At the SCAN level, Ti$_2$BSn (space group P6$_3$/mmc) shows a density of states within about 0.4 eV of the Fermi level of 0.350 states/eV per atom.